Compound; Symmetry; Functional; Energy of formation [eV per atom]
YTeF; Cmcm; DFT-PBEsol; -2.6